formula; space group; method; C_abs/V of a small sphere in water (400–700 nm) [μm²/μm³]; C_abs/V of a small sphere in water (700–1350 nm) [μm²/μm³]
LaPtBi; P63mc; r2SCAN+rVV10; 14; 2.9
GaHf₄N₂; Cmcm, no. 63; r²SCAN; 16; 5.7
In₃PtNb₁₂; Pmmm, no. 47; r²SCAN; 12; 3.7
CrTiB₂; Amm2, no. 38; r²SCAN; 12; 3.9
Heusler InAu₂La; -; r²SCAN; 30; 3.1
Y2MgAu3; P-3m1; r²SCAN; 31; 4.5
Zn₁₁Ba₃; Immm, no. 71; r²SCAN; 17; 6.2
In₂Mg₂Ba; P4/mmm, no. 123; r²SCAN; 23; 5.2
YIrSn; Pnma; r²SCAN; 16; 7.6
PdY₆Se₃S₂; C2/m, no. 12; r²SCAN; 33; 9.2
V4GaC2P; P-6m2; r²SCAN; 12; 4.4
PdTi₂As₂; P6₃/mmc, no. 194; r²SCAN; 16; 5.8
CuRuTi₂; P4/mmm, no. 123; r²SCAN; 11; 5.1
Ti2PdN; R3m; r²SCAN; 15; 5.1
Ga₂Cu₄Sc₃; C2/m, no. 12; r²SCAN; 23; 5.4
Ga₂ZnPdSr₂; Ibam, no. 72; r²SCAN; 28; 6.3
Au₅Ca₄Ge₂; P2/m, no. 10; r²SCAN; 20; 10
ordered HgTe₀.₇₅S₀.₂₅; R3m, no. 160; r2SCAN+rVV10; 13; 2.8
PdCa₂Si₂; C2/m, no. 12; r²SCAN; 17; 9.8
MgRuZn4; Immm; r²SCAN; 10; 5.7
CaPdAu2; P4/mmm; r²SCAN; 24; 4.0
AlZn₂SrGe; I4mm, no. 107; r²SCAN; 12; 6.6
NiSrSi; P2₁/c, no. 14; r²SCAN; 24; 6.9
Zr6CuIn2; P-62m; r²SCAN; 17; 5.2